Simulation summary

Crystal	Space group	System	Functional	Wavenumber below which modes carry 50% of the heat in a polycrystal with 100 nm grains [cm⁻¹]	Wavenumber below which modes carry 90% of the heat in a polycrystal with 100 nm grains [cm⁻¹]
Bi3Ba5	P63/mcm	300 K	r²SCAN+rVV10	48	81
BiLa3S6	R-3	300 K	r²SCAN+rVV10	39	108
SnBa3P3	P21/c	600 K	r²SCAN+rVV10	30	101
SnSr2S3F2	Pnma	300 K	r²SCAN	53	204
magnesium selenite	Pnma	600 K	r²SCAN	92	257
NbFeMg2O6	R3	600 K	r²SCAN+U	95	245
TaCoSr4O8	Cmmm	300 K	r²SCAN+U	87	362
HgSrO2	R-3m	300 K	r²SCAN	54	142
BaAl2Si2O8	C2/c	at 300 K	r²SCAN	82	448
indium tellurate	P321	600 K	r²SCAN	62	168
trinickel bis(arsenate)	P-1	600 K	r²SCAN+U	95	256
alpha-AlCaBaF7	-	300 K	r²SCAN	51	211
half-Heusler BiNiTm	-	300 K	r²SCAN	76	121
PdMn2O6	P-31m	300 K	r²SCAN+U+rVV10	150	314
Au2K3RbAs2	Pm	300 K	r²SCAN+rVV10	30	101
Ba2CaB2O6	C2/m	600 K	r²SCAN	63	278
GaRuMoLi	F-43m	600 K	r²SCAN	110	197
PdBa4P2	I-42d	600 K	r²SCAN+rVV10	33	89
Sr2ZrSnO6	P21/c	at 300 K	r²SCAN	86	329
Sr2Li3C6O6N6F	P63/m	600 K	r²SCAN	73	377
Ni3Cs4F10	Cmce	300 K	r²SCAN+U	37	209
Nd3FeO6	Cmc21	at 600 K	r²SCAN+U	55	185
CrGaMgS4	Imma	600 K	r²SCAN	63	219
YAuO3	P21/m	at 600 K	r²SCAN	90	279
Cu2InGaTe4	I-42m	at 300 K	r²SCAN+rVV10	46	97
iron thiogallate	I-42m	600 K	r²SCAN	65	122
ferric phosphite	P63/m	600 K	r²SCAN+U	53	233
MnSrSi2O6	C2/c	600 K	r²SCAN+U	103	541
SrCo3P4O14	P21/c	600 K	r²SCAN+U	64	228
Ag4GeP10	R3m	600 K	r²SCAN	38	140
SrSnP2O8	C2/c	300 K	r²SCAN	66	258
Fe2Sr2OSe2F2	I4/mmm	300 K	r²SCAN	82	231